Simulation summary

Crystal & Symmetry & Theory & Result \\
\hline
orthorhombic titanium gold carbide (Ti6AuC4) & No. 63 & DFT-r2SCAN & imaginary dielectric function ε2 (interband only) at 3 eV 15; imaginary dielectric function ε2 (interband only) at 5 eV 9.4 \\
LaPt3Ga2 & P6/mmm & DFT-r2SCAN & imaginary dielectric function ε2 (interband only) at 3 eV 6.7; imaginary dielectric function ε2 (interband only) at 5 eV 12 \\
L12 TiPt3 & Pm-3m & DFT-r2SCAN & imaginary dielectric function ε2 (interband only) at 3 eV 33; imaginary dielectric function ε2 (interband only) at 5 eV 7.6 \\
orthorhombic Ca2Pd2Al intermetallic & No. 43 & DFT-r2SCAN & imaginary dielectric function ε2 (interband only) at 0.5 eV 96; imaginary dielectric function ε2 (interband only) at 0.75 eV 64; imaginary dielectric function ε2 (interband only) at 1 eV 39; imaginary dielectric function ε2 (interband only) at 1.25 eV 25; imaginary dielectric function ε2 (interband only) at 1.5 eV 20; imaginary dielectric function ε2 (interband only) at 2 eV 9.2 \\
orthorhombic palladium silver sulfide (Pd3AgS) & No. 28 & DFT-r2SCAN & imaginary dielectric function ε2 (interband only) at 0.5 eV 22; imaginary dielectric function ε2 (interband only) at 0.75 eV 19; imaginary dielectric function ε2 (interband only) at 1 eV 31; imaginary dielectric function ε2 (interband only) at 1.25 eV 25; imaginary dielectric function ε2 (interband only) at 1.5 eV 18; imaginary dielectric function ε2 (interband only) at 2 eV 12 \\
BaPt3 & R-3m & DFT-r2SCAN & imaginary dielectric function ε2 (interband only) at 3 eV 6.7; imaginary dielectric function ε2 (interband only) at 5 eV 5.4 \\
rhombohedral CuZnAl2 intermetallic & No. 166 & DFT-r2SCAN & imaginary dielectric function ε2 (interband only) at 3 eV 16; imaginary dielectric function ε2 (interband only) at 5 eV 4.1 \\
tetragonal FeYBN & No. 129 & DFT-r2SCAN & imaginary dielectric function ε2 (interband only) at 3 eV 10; imaginary dielectric function ε2 (interband only) at 5 eV 5.1 \\
YV6Sn2Ge4 & P6/mmm & DFT-r2SCAN & imaginary dielectric function ε2 (interband only) at 3 eV 14; imaginary dielectric function ε2 (interband only) at 5 eV 15 \\
tetragonal ZnAl2 intermetallic & No. 139 & DFT-r2SCAN & imaginary dielectric function ε2 (interband only) at 0.5 eV 65; imaginary dielectric function ε2 (interband only) at 0.75 eV 35; imaginary dielectric function ε2 (interband only) at 1 eV 29; imaginary dielectric function ε2 (interband only) at 1.25 eV 15; imaginary dielectric function ε2 (interband only) at 1.5 eV 11; imaginary dielectric function ε2 (interband only) at 2 eV 41 \\
tetragonal CaYIn2 intermetallic & No. 123 & DFT-r2SCAN & imaginary dielectric function ε2 (interband only) at 0.5 eV 18; imaginary dielectric function ε2 (interband only) at 0.75 eV 23; imaginary dielectric function ε2 (interband only) at 1 eV 20; imaginary dielectric function ε2 (interband only) at 1.25 eV 23; imaginary dielectric function ε2 (interband only) at 1.5 eV 23; imaginary dielectric function ε2 (interband only) at 2 eV 26 \\
rhombohedral rubidium cadmium arsenide (RbCd4As3) & No. 166 & r2SCAN+rVV10 & imaginary dielectric function ε2 (interband only) at 0.5 eV 1.4; imaginary dielectric function ε2 (interband only) at 0.75 eV 1.9; imaginary dielectric function ε2 (interband only) at 1 eV 3.0; imaginary dielectric function ε2 (interband only) at 1.25 eV 4.6; imaginary dielectric function ε2 (interband only) at 1.5 eV 7.9; imaginary dielectric function ε2 (interband only) at 2 eV 7.9 \\
rhombohedral strontium yttrium indium oxide (SrYIn4O8) & No. 160 & DFT-r2SCAN & imaginary dielectric function ε2 (interband only) at 0.5 eV 0.00; imaginary dielectric function ε2 (interband only) at 0.75 eV 0.00; imaginary dielectric function ε2 (interband only) at 1 eV 0.00; imaginary dielectric function ε2 (interband only) at 1.25 eV 0.16; imaginary dielectric function ε2 (interband only) at 1.5 eV 2.6; imaginary dielectric function ε2 (interband only) at 2 eV 1.4 \\
hexagonal Ag3In5 intermetallic & No. 193 & DFT-r2SCAN & imaginary dielectric function ε2 (interband only) at 3 eV 5.2; imaginary dielectric function ε2 (interband only) at 5 eV 1.5 \\
cubic CrZn6 intermetallic & No. 225 & DFT-r2SCAN & imaginary dielectric function ε2 (interband only) at 3 eV 17; imaginary dielectric function ε2 (interband only) at 5 eV 7.2 \\
monoclinic Ba2PtIn2 intermetallic & No. 12 & DFT-r2SCAN & imaginary dielectric function ε2 (interband only) at 3 eV 8.9; imaginary dielectric function ε2 (interband only) at 5 eV 3.6 \\